DFT (PBEsol) gives Al8SiCN4S2 (Amm2) a heat of formation of -0.73 eV per atom.
DFT (r2SCAN) predicts that trigonal Cd<sub>5</sub>ZnSe<sub>6</sub> (P31m, #157) has a heat of formation of -0.76 eV per atom.
MS0 predicts that rhombohedral PtPd<sub>4</sub>Se<sub>8</sub> (R-3m, #166) (remark: doubtful: it includes the strain energy of another functional's geometry) has a heat of formation of -0.27 eV per atom.
DFT (r2SCAN) predicts that V4Mo5 (I4/mmm) has a heat of formation of -0.13 eV per atom.
DFT (PBEsol) gives TaPd2Zn (P4/mmm) a heat of formation of -0.47 eV per atom.
SevenNet-0 (machine-learned potential) predicts that Nb3Br8 (P-3m1) (remark: doubtful: it includes the strain energy of another functional's geometry) has a heat of formation of -1.04 eV per atom.
DFT (PBEsol) predicts that orthorhombic HfTiZrNi<sub>4</sub>Si<sub>4</sub> (Imm2, #44) has a heat of formation of -0.93 eV per atom.
DFT (PBEsol) gives orthorhombic Mg<sub>2</sub>CdY<sub>3</sub>Cu<sub>3</sub> (Amm2, #38) a heat of formation of -0.25 eV per atom.
PET-MAD-S 1.6 (machine-learned potential) gives Sc3RhPt3 (R-3) a heat of formation of -1.21 eV per atom.
DFT (LDA) gives orthorhombic IrCo<sub>4</sub>Al<sub>5</sub> (Cmmm, #65) (remark: doubtful: it includes the strain energy of another functional's geometry) a heat of formation of -0.71 eV per atom.
DFT (PBEsol) gives tetragonal calcium chloride a heat of formation of -2.47 eV per atom. In the lab, CaCl2 (Pnnm) shows a formation enthalpy of -190 kcal/mol.
MACE-MPA-0 (machine-learned potential) gives Zr2Ti2TeSe4S3 (Pm) (remark: doubtful: it includes the strain energy of another functional's geometry) a heat of formation of -1.23 eV per atom.
r2SCAN+SOC predicts that orthorhombic ordered In<sub>0.5</sub>Ga<sub>0.5</sub>Sb (Pmn2<sub>1</sub>, #31) (remark: doubtful: it includes the strain energy of another functional's geometry) has a heat of formation of -0.23 eV per atom.
DFT (PBEsol) predicts that Rb2Li2SiO4 (P-1) has a heat of formation of -2.28 eV per atom.
r2SCAN+D4 predicts that K2SiH6 (P-3m1) (remark: doubtful: it includes the strain energy of another functional's geometry) has a heat of formation of -0.25 eV per atom.
DFT (r2SCAN) predicts that rhombohedral La<sub>4</sub>In<sub>3</sub> (R-3, #148) has a heat of formation of -0.56 eV per atom.
DFT (r2SCAN) predicts that monoclinic Hf<sub>2</sub>CoSn (P2<sub>1</sub>/m, #11) has a heat of formation of -0.33 eV per atom.
BLYP gives SrPdP (P63/mmc) (remark: doubtful: it includes the strain energy of another functional's geometry) a heat of formation of -1.03 eV per atom.
optPBE-vdW gives hexagonal LaPdIn (P-62m, #189) (remark: doubtful: it includes the strain energy of another functional's geometry) a heat of formation of -0.82 eV per atom.
DFT (LDA) gives triclinic Zn<sub>5</sub>HgS<sub>6</sub> (P1, #1) a heat of formation of -0.66 eV per atom.
hybrid DFT (HSE06) gives orthorhombic Ca<sub>2</sub>Pd<sub>2</sub>Cu (Immm, #71) (remark: doubtful: it includes the strain energy of another functional's geometry) a heat of formation of -0.65 eV per atom.
DFT (PBEsol) predicts that monoclinic Ti<sub>2</sub>Co<sub>3</sub>Ir<sub>2</sub>Pt (C2/m, #12) has a heat of formation of -0.52 eV per atom.
hybrid DFT (HSE06) gives orthorhombic BaMgS<sub>2</sub> (Pnma, #62) a heat of formation of -1.94 eV per atom.
hybrid DFT (HSE06) gives monoclinic PdNb<sub>2</sub>Se<sub>6</sub> (C2/m, #12) (remark: doubtful: it includes the strain energy of another functional's geometry) a heat of formation of -0.83 eV per atom.
BEEF-vdW predicts that a 2D slab of monoclinic WMoVSe<sub>6</sub> (Cm, #8) (1-layer-thick film) (remark: doubtful: it includes the strain energy of another functional's geometry) has a heat of formation of -0.53 eV per atom.
DFT (PBEsol) predicts that ScHf2Rh4Zn (R-3m) has a heat of formation of -0.86 eV per atom.
hybrid DFT (HSE06) gives triclinic FrAgSnCl<sub>5</sub>F (P1, #1) a heat of formation of -1.43 eV per atom.
MACE-MPA-0+D3(BJ) (machine-learned potential) predicts that InGa3Al2P6 (Pmm2) has a heat of formation of -0.42 eV per atom.
DFT (r2SCAN) predicts that orthorhombic Cd<sub>4</sub>ZrTiO<sub>8</sub> (P222<sub>1</sub>, #17) has a heat of formation of -2.23 eV per atom.
DFT (r2SCAN) gives Na2CO3 (P63/mmc) a heat of formation of -1.87 eV per atom. As measured, Na2CO3 (C2/m) has a formation enthalpy of -1131 kJ/mol (298 K).
DFT (r2SCAN) predicts that orthorhombic Sc<sub>2</sub>IrRu<sub>3</sub>As<sub>4</sub> (C222, #21) has a heat of formation of -0.61 eV per atom.
r2SCAN+rVV10 gives a sheet of PdSnSe4 (P2/m) (1 layer) (remark: doubtful: it includes the strain energy of another functional's geometry) a heat of formation of -0.30 eV per atom.